Simulation summary

DFT-PBEsol predicts that a-Ru20Al80 (melt-quenched) (remark: a learned potential made the glass) has a shortest distance from Ru to the nearest Ru of 2.75 Å, a shortest distance from Ru to the nearest Al of 2.36 Å and a shortest distance from Al to the nearest Al of 2.50 Å.
DFT-PBEsol gives disorder due to antisite defects in ruthenium monosilicide (RuSi) (Pm-3m) (long-range order parameter 0.91, where 1 is ordered and 0 random) a shortest distance from Ru to the nearest Ru of 2.44 Å, a shortest distance from Ru to the nearest Si of 2.25 Å and a shortest distance from Si to the nearest Si of 2.21 Å.